First-principles data

When the (110) surface of InSb (F-43m) is measured, the electron affinity is 4.59 eV (single crystal, (110) face, photoelectric threshold minus gap).
Q: What does DFT (r2SCAN) give for the (110) facet of zinc blende InSb [F$\bar{4}$3m] (film 13.7 angstroms in thickness)?
A: The E$_{vac}$ − E$_{CBM}$ is 3.94 eV.

Q: What does DFT (PBEsol) give for Ag$_{2}$CuAl [I$\bar{4}$m2]?
A: The minimum optical phonon frequency ω$_{min}$ at the Γ point (imaginary modes negative) is 110.0 1/cm.

Task: estimate the DFT (PBE) result for the (001) surface of beta-TaNO [P21/c] (7.7 Å film).
Answer: VBM depth below vacuum 6.84 eV

Q: What does DFT (PBE) give for In$_{2}$AsO$_{5}$ [P$\bar{1}$]?
A: The formation energy from the elements is -1.37 eV per atom.

Task: estimate the DFT-LDA result for Bi substituting for Sn in TiSnS4 [P3m1] (1 in 4).
Answer: calculated ε(lowest unoccupied) − ε(highest occupied) 0.000 eV

Q: What does DFT (PBE) give for the (11$\bar{2}$0) facet of Pb$_{3}$S$_{2}$Se [P$\bar{3}$m1] (film 6.3 angstroms in thickness)?
A: The WF is 4.22 eV.

Q: What does PBE+D3(BJ) give for an ultrathin sheet of W$_{2}$S$_{3}$Se [Cm] (1 ML)?
A: The mean distance to the closest neighbouring atom is 2.429 Å, the thickness excluding van der Waals radii is 3.312 Å, the lattice parameter a is 3.189 Å and the length of lattice vector b is 5.517 Å.

Q: What does DFT (PBEsol) give for a H$_{i}$ (q = 0) center in AlB2-type HfB$_{2}$ (+1.6% biaxial strain in the (0001) plane, 24-atom supercell)?
A: The D(E) averaged from about 0.4 eV below to about 0.4 eV above E$_{F}$ is 0.130 states/eV per atom.